Computed values

Q: What does r²SCAN give for Ti4PdZn5 (P4/mmm)?
A: The intensity reflection coefficient at 450 nm is 49 %, the intensity reflection coefficient at 550 nm is 54 %, the intensity reflection coefficient at 633 nm is 57 % and the intensity reflection coefficient at 650 nm is 58 %.

Task: estimate the r²SCAN result for La2Mo2N5 (P4/mmm).
Answer: mean Bader atomic volume of lanthanum 18.2 Å³, mean Bader atomic volume of molybdenum 12.0 Å³ and mean Bader atomic volume of nitrogen 12.4 Å³

Task: estimate the r²SCAN result for Zn2OS (I-42d).
Answer: V_zz(Zn) -2.71 ×10²¹ V/m², zinc electric field gradient (EFG) asymmetry parameter 0.41, absolute value of the nuclear quadrupole coupling constant of zinc 8.00 MHz, highest pure quadrupole resonance frequency of zinc 2.33 MHz, V_zz(O) 2.16 ×10²¹ V/m² and oxygen electric field gradient (EFG) asymmetry parameter 0.00

Task: estimate the r²SCAN result for ScZr4TiSi4 (P4/m).
Answer: V_zz(Sc) 1.50 ×10²¹ V/m², scandium electric field gradient (EFG) asymmetry parameter 0.03, absolute value of the nuclear quadrupole coupling constant of scandium 7.99 MHz, highest pure quadrupole resonance frequency of scandium 1.71 MHz, V_zz(Zr) 2.48 ×10²¹ V/m² and zirconium electric field gradient (EFG) asymmetry parameter 0.21

Task: estimate the r2SCAN+rVV10 result for ZrTaTe4 (C2/m).
Answer: elastic modulus c44 26.1 GPa, elastic modulus c55 19.9 GPa, elastic modulus c66 23.5 GPa, elastic modulus c15 -2.7 GPa, elastic modulus c25 -5.9 GPa and elastic modulus c35 -14.0 GPa

Task: estimate the r2SCAN+rVV10 result for BiScSe3 (P2_1/m).
Answer: bulk modulus B 38 GPa

Task: estimate the r²SCAN result for TiGeSi (C2/c).
Answer: elastic modulus c46 0.5 GPa

Task: estimate the r2SCAN+rVV10 result for TaOBrCl2 (C2/m).
Answer: splitting of the top two valence bands 0.02 eV